First-principles data

PBEsol ΔSCF on r2SCAN+rVV10 geometries predicts that a surface Al atom (bonded to F and 3 N; 1.7 Å below the adsorbate-free surface's top heavy atom; one of 2 alike) beside intact adsorbed TiCl4 on AlN(0001) surface with three F atoms per four surface Al atoms (coverage 1.00 × 10¹⁴ cm⁻²) (remark: its lab check passed, but had no case like this; the slab has an unscreened polarization field; the slab's own field lowers the top's lines by roughly 0.55 eV against the substrate's; a bond of the surface opens) has a ΔEB(Al 2p3/2) relative to the substrate line of -0.31 eV. PBEsol ΔSCF on r2SCAN+rVV10 geometries gives a surface Al atom (bonded to 5 O, and to O of the adsorbate; 1.7 Å below the adsorbate-free surface's top heavy atom) beside intact adsorbed MeOH on hydroxylated α-Al2O3(1-102) surface with 4.1 terminal and 4.1 bridging OH groups per nm² (coverage 0.82 × 10¹⁴ cm⁻²) a ΔEB(Al 2p3/2) relative to the substrate line of 0.24 eV.